DFT results

| Compound | Symmetry | System | Theory | Remark | Result |
|---|---|---|---|---|---|
| ZrPtAl | P-62m | r2SCAN structure | GGA-PBEsol | - | ballistic conductance per unit area across the (0001) plane 0.635 ×10¹⁵ S/m²; ballistic conductance per unit area across the (10-10) plane 0.326 ×10¹⁵ S/m²; ballistic conductance per unit area across the (11-20) plane 0.321 ×10¹⁵ S/m²; ballistic conductance per unit area across the (10-11) plane 0.569 ×10¹⁵ S/m² |
| PbTaS2 | P6_3/mmc | r2SCAN structure | LAK | - | ballistic conductance per unit area across the (0001) plane 0.153 ×10¹⁵ S/m²; ballistic conductance per unit area across the (10-10) plane 0.395 ×10¹⁵ S/m²; ballistic conductance per unit area across the (11-20) plane 0.376 ×10¹⁵ S/m²; ballistic conductance per unit area across the (10-11) plane 0.399 ×10¹⁵ S/m² |
| Pt3Sb2 | Ibam | r2SCAN structure, axes c < a < b | LAK | - | ballistic conductance per unit area across the (111) plane 0.317 ×10¹⁵ S/m² |
| Ti3B4 | Immm | - | RPBE | not checked against measurements | ballistic conductance per unit area across the (001) plane 0.404 ×10¹⁵ S/m²; ballistic conductance per unit area across the (100) plane 0.712 ×10¹⁵ S/m²; ballistic conductance per unit area across the (010) plane 0.417 ×10¹⁵ S/m²; ballistic conductance per unit area across the (110) plane 0.611 ×10¹⁵ S/m²; ballistic conductance per unit area across the (101) plane 0.702 ×10¹⁵ S/m²; ballistic conductance per unit area across the (011) plane 0.420 ×10¹⁵ S/m² |